compound; case; functional; remark; harmonic wavenumber [cm-1]
hydroxylated (101) face of α-cristobalite SiO2 with 4.9 OH nm⁻² present as single silanols; loss peak (mostly the O-H stretch of hydrogen-bonded OH bonded to Ge) in the infrared difference spectrum (after less before, reacting groups only, field normal to the surface, 20 cm-1 line width) of the step Ge-O-H* + Hf(NMe2)4 → Ge-O-Hf(NMe2)3* + HNMe2 (earlier: GeCl4 binds at O-H and loses Cl as HCl, then H2O replaces the grafted group's Cl with OH, releasing HCl (three times)), simulation cell of 1.6 nm²; r2SCAN+rVV10; "such values missed their lab check in r2SCAN+rVV10; the product may have lower forms"; 3515